r2SCAN ΔSCF on r2SCAN+rVV10 geometries gives a Hf atom (bonded to 4 Cl, and to 2 O of the surface) of intact adsorbed HfCl4 on α-cristobalite SiO2(101) with 4.9 single silanols per nm² (coverage 0.61 per nm²) (remark: its lab check passed, but had no case like this; its calibration, in a metal, may not carry over; less sure for a transition metal in a compound) a core-level Hf 4f7/2 binding energy (from the vacuum level of the adsorbate-free surface, calibrated to one measured line) of 23.47 eV.